DFT results

According to LDA, the point defect O(N) (site 6 of 8) in Ta₃Nb₅N₈ in P3m1, No. 156 (x_O = 12.5%) has a density of states within about 0.4 eV of the Fermi energy of 0.220 states/eV per atom.

According to HSE06, the point defect Au(Zn) in CaZnAl in C2/m, No. 12 (1 out of 12) has a density of states within about 0.4 eV of the Fermi energy of 0.397 states/eV per atom.

According to PBEsol, the point defect Ga(As) (5-fold site) in LaRhCoAs₂ in P4/nmm, No. 129 (x_Ga = 12.5%) has a density of states within about 0.4 eV of the Fermi energy of 0.547 states/eV per atom.

According to SCAN+rVV10, Zr₃Ti₄NiSi₈ in Pm, No. 6 (remark: doubtful: the average over energy may be far from the value at the Fermi level itself, and can even change the other way) has a density of states within about 0.4 eV of the Fermi energy of 0.444 states/eV per atom.